DFT (r2SCAN) run on Fe5Si (space group Cmmm, no. 65) finished: maximum ρλ over the transport axes = 13.1 ×10⁻¹⁶ Ω m², degree of spin polarization of the current = 59 %
DFT (r2SCAN) run on Ga2Pt2Ba3 (space group Immm, no. 71) finished: maximum ρλ over the transport axes = 50.9 ×10⁻¹⁶ Ω m²
DFT (r2SCAN) run on Bi2TiZr6 (space group P-62m, no. 189) finished: maximum ρλ over the transport axes = 74.7 ×10⁻¹⁶ Ω m²
DFT (r2SCAN) run on Pd2NiCa8 (space group Cm, no. 8) finished: maximum ρλ over the transport axes = 40.8 ×10⁻¹⁶ Ω m²
r²SCAN+rVV10 run on Sr4InN (space group Cmcm) finished: maximum ρλ over the transport axes = 160 ×10⁻¹⁶ Ω m², degree of spin polarization of the current = 51 %
DFT (r2SCAN) run on Zr3CoGa5 (space group P-62m) finished: maximum ρλ over the transport axes = 26.9 ×10⁻¹⁶ Ω m²
DFT (r2SCAN) run on Zr3TiRh2 (space group P4mm) finished: maximum ρλ over the transport axes = 21.6 ×10⁻¹⁶ Ω m²
r²SCAN+rVV10 run on MgY3Sr3Se8 (space group R-3m, no. 166) finished: maximum ρλ over the transport axes = 47.0 ×10⁻¹⁶ Ω m²
DFT (r2SCAN) run on MoW3 (space group Immm, no. 71) finished: maximum ρλ over the transport axes = 8.72 ×10⁻¹⁶ Ω m²
DFT (r2SCAN) run on SnAu2Pd5 (space group I4/mmm, no. 139) finished: maximum ρλ over the transport axes = 31.9 ×10⁻¹⁶ Ω m²
DFT (r2SCAN) run on La2Pt3Si (space group Pmm2) finished: maximum ρλ over the transport axes = 24.0 ×10⁻¹⁶ Ω m²
DFT (r2SCAN) run on Sn2PtMg8 (space group Immm, no. 71) finished: maximum ρλ over the transport axes = 28.8 ×10⁻¹⁶ Ω m²